Simulation summary

PET-OMAD-S (machine-learned potential) run on zinc-blende CdTe in F-43m, -2.4% biaxial strain in the (001) plane finished: lowest optical phonon at the zone centre (negative if imaginary) = 146.3 cm⁻¹
PBEsol run on TaBiBa2S6 in Fm-3m finished: hole mass (harmonic mean over directions) = 0.594 m_e
GLLB-SC run on tetragonal barium titanate in P4mm, -1% axial strain in the [100] direction finished: mean electron mass = 0.82 m_e; vs expt.: unstrained BaTiO3 (P4mm): electron mass = 6.5 m_e
r2SCAN+D3(BJ) run on germanium carbide in P3m1 finished: hole mass (harmonic mean over directions) = 0.441 m_e
PET-MAD-S 1.6 (machine-learned potential) run on ordered In0.5Al0.5P in P3m1 finished: shear modulus (Hill average) = 36.51 GPa, Young's modulus (Hill average) = 93.73 GPa, elastic constant C11 = 124.4 GPa, elastic constant C12 = 53.39 GPa, elastic constant C13 = 35.35 GPa, elastic constant C33 = 152.9 GPa
PBEsol run on Zr2SrBaO6 in Pmm2, -0.5% axial strain in the [010] direction (remark: doubtful) finished: hole mass (harmonic mean over directions) = 1.374 m_e
PBE run on TaHfSi in Pnma finished: calculated band gap = 0.00 eV
r²SCAN run on ZrCrAgS4 in P2/m, constrained to the AgCrZrSe4 lattice finished: net moment = 0.43 μB/atom